| Compound | Space group | System | Theory | Result |
|---|---|---|---|---|
| CHfN3Zr3 | Amm2, orthorhombic | -2.4% [001] uniaxial strain | PBEsol | maximum first-shell N–neighbour separation r_max 2.322 Å; mean strain normal to the load axis 0.384 % |
| Zr2TaNbN4 | Pmm2 | +1% biaxial strain in the (001) plane | r²SCAN | maximum first-shell N–neighbour separation r_max 2.306 Å; strain perpendicular to the (001) plane -0.581 % |
| AlIn3N4 | Pm, monoclinic | under biaxial strain of +3% in the (001) plane | r²SCAN | maximum first-shell N–neighbour separation r_max 2.255 Å; strain perpendicular to the (001) plane -2.312 % |
| AlInN3Sc | C2/m, monoclinic | under biaxial strain of -2.4% in the (100) plane | LDA | maximum first-shell N–neighbour separation r_max 2.442 Å; strain perpendicular to the (100) plane 2.169 % |
| AlB2N3 | Amm2, orthorhombic | at p = 1 GPa | PBE+D3(BJ) | maximum first-shell N–neighbour separation r_max 1.651 Å; (V − V0)/V0 -3.227 % |
| Al2B3N2P3 | Cm, monoclinic | +3% [010] uniaxial strain | LDA | maximum first-shell N–neighbour separation r_max 1.914 Å; mean strain normal to the load axis -0.531 % |
| Mg2GeSiN4 | Pc | +1.2% uniaxial strain along [100] | PBEsol | maximum first-shell N–neighbour separation r_max 2.123 Å; mean strain normal to the load axis -0.253 % |
| Hf3ZrN4 | C2/m | -3% biaxial strain in the (010) plane | PBE | maximum first-shell N–neighbour separation r_max 2.300 Å; strain perpendicular to the (010) plane 2.364 % |
| LaY3N4 | Cmmm | +1% biaxial strain in the (001) plane | PBEsol | maximum first-shell N–neighbour separation r_max 2.548 Å; strain perpendicular to the (001) plane -0.569 % |
| ScYAl2N4 | P2/m | -3% biaxial strain in the (010) plane | PBEsol | maximum first-shell N–neighbour separation r_max 2.272 Å; strain perpendicular to the (010) plane 1.910 % |
| In2GaAl3N6 | Cm | -1.5% biaxial strain in the (001) plane | PBEsol | maximum first-shell N–neighbour separation r_max 2.155 Å; strain perpendicular to the (001) plane 1.261 % |
| CsF2N2Re | C2/c, monoclinic | -2% [100] uniaxial strain | PBEsol | maximum first-shell N–neighbour separation r_max 1.743 Å; mean strain normal to the load axis 0.495 % |